MoHCl3 on the (110) surface of molybdenum by rev-vdW-DF2 (remark: this method missed its lab check; some starts fell apart, so it may be short-lived) => formation energy (against Mo(s), HCl(g) and H2(g)) -5.03 eV
non-crystalline In–Ga–Zn oxide with [In]:[Ga]:[Zn] = 1:1:2, Zn atom (bonded to 5 O; to 4 O without the defect; 2.44 Å from the defect) at interstitial H (charge -1; as a hydroxyl; nearest metals Zn at 2.4 Å, Zn at 2.5 Å, Zn at 2.6 Å, In at 2.8 Å and Zn at 3.1 Å) by DFT-r2SCAN (remark: such values missed their lab check; a learned potential made the glass; it may ionize in a larger cell; metals trap two of the electrons, and in HSE06 such forms are almost never as stable as charge +1) => quadrupole coupling C_Q of ⁶⁷Zn -19.3 MHz, field-gradient asymmetry η 0.19
the gas-phase dissociation TaO2Br⁻ → TaOBr⁻ + O by ωB97M-V//ωB97X-D3(BJ) (remark: not checked against measurements) => dissociation energy at 0 K 7.74 eV
clean RuAl(110) surface, surface Al atom (bonded to 6 Ru and 3 Al, and to F of the adsorbate; 0.1 Å above the adsorbate-free surface's top heavy atom) beside adsorbed atomic F, surface concentration Γ = 1.00 nm⁻² by RPBE ΔSCF on r2SCAN+rVV10 geometries (remark: its lab check passed, but had no case like this) => core-level Al 2p3/2 binding-energy shift (relative to the substrate's own line) 0.68 eV
an O vacancy with added N near the interface of amorphous HfO2 on amorphous InGaZn4O7, 0.2 Å into the amorphous HfO2 from interface 1 by DFT-HSE06 (remark: one site in one model; the glass itself may hold the carrier; includes a wider rearrangement of the stack; this method missed its lab check) => transition level above valence band of amorphous InGaZn4O7 (+2/-1) 2.09 eV, transition level above valence band of amorphous InGaZn4O7 (+1/-1) 2.00 eV
amorphous Si4O5N2, reaction Si-N + H2O → Si-OH + H-N of one molecule with one Si-N bond, mean over 3 typical bonds by PBE0-D3(BJ) on r2SCAN+rVV10 geometries (remark: barely checked against measurements; a learned potential made the glass; probably about 0.2 eV too low, to judge by coupled cluster on molecules; at some sites the attacked bond doesn't fully break; at some sites a higher saddle may lie on the way; at some sites it includes the molecule's move from another atom, where it may react more easily) => activation barrier (from the molecule's lowest state beside the bond) 1.91 eV
bare W(110), one impact of a neutral 15 eV Ar atom, incident along the normal, on a line that passes 0.87 Å from W at the top and 0.84 Å from W 2.1 Å below the top, slab at 0 K, at the moment of the greatest force on the projectile by RPBE on r2SCAN geometries (remark: not checked against measurements; one trajectory, not a mean) => potential energy (relative to the slab at rest and the projectile far away) 11.56 eV
BF3* dissociation to BF2* + F* at the (111) surface of iridium by RPBE//rev-vdW-DF2 (remark: not checked against measurements) => reaction energy (each species adsorbed separately) 1.04 eV
beta-silicon nitride in #176, Sc_{Si} defect, overall spin moment 1 μB when the defect charge is 0, 0 μB when it is -1 by HISS (remark: from an extrapolated curve; such barriers missed their lab check, and real ones can be far lower) => classical capture barrier from the configuration-coordinate curves (hole capture at charge -1) 0.01 eV
elementary step CH3N(C)CHC* → CH3NC* + CHC* on CoAl(110) with mixed Al/Co termination by RPBE//rev-vdW-DF2 (remark: not checked against measurements; the program warned about an electronic state) => reaction energy (each species adsorbed separately) 0.43 eV
Ge–H bond cleavage in the germanium cluster model Ge(GeH3)2F-H by OH⁻ in aqueous solution, 3 added explicit waters, c(etchant) = 1 mol/L, associative path instead of the lowest path located by r2SCAN-D4/SMD//B3LYP-D4 (remark: this method missed its lab check; ωB97M-V's barriers for Ge and SiGe are far above those from measured etch rates) => Gibbs energy barrier at 25 °C (largest rise from the reactants or any minimum reached first) 79.4 kJ/mol
non-crystalline In–Ga–Zn oxide with [In]:[Ga]:[Zn] = 3:1:2, O atom (bonded to 2 In and 1 Zn; to 2 In and 2 Zn without the defect; 3.29 Å from the defect) at an O vacancy (charge +2; the missing O was bonded to 2 In and 1 Ga; nearest metals Ga at 2.4 Å, In at 2.6 Å, Ga at 3.2 Å, In at 3.3 Å and Zn at 3.4 Å) by HSE06 on r2SCAN geometries (remark: such values missed their lab check; a learned potential made the glass) => quadrupole coupling C_Q of ¹⁷O 3.99 MHz